First-principles data

In3Mg2Sc (P-1, no. 2); r2SCAN meta-GGA; Sc 3d contribution to N(E_F) in states per eV per Sc atom 1.08; In 5s contribution to N(E_F) in states per eV per In atom 0.075; In 5p contribution to N(E_F) in states per eV per In atom 0.36
gadolinium calcium oxoborate (Cm, no. 8); r2SCAN meta-GGA; elastic constant C44 29.1 GPa; elastic constant C55 45.4 GPa; elastic constant C66 52.9 GPa; elastic constant C15 2.7 GPa; elastic constant C25 0.0 GPa; elastic constant C35 4.5 GPa
LiBaLaTeO6 (F-43m); r2SCAN meta-GGA; average Li Bader charge 0.91 e; average Ba Bader charge 1.58 e; average La Bader charge 2.22 e; average Te Bader charge 3.40 e; average O Bader charge -1.35 e
Sr2MgSnO5 (Cmc21); r2SCAN meta-GGA; shortest Mg–O distance 1.93 Å; shortest Sn–O distance 2.05 Å; shortest Sr–O distance 2.43 Å